Computed values

crystal & system & method & remark & ΔE_ads, reactive, from the gas phase (exothermic < 0) [eV] \\
\hline
hexafluoroacetylacetone (enol) adsorbed on Si(100)-(2×1), with one H on each dimer atom & coverage 0.85 per nm², reacted: C5H3O2F6 (with H from the surface, on Si) & r2SCAN+rVV10 & not checked against measurements; other products may be lower & -1.67 \\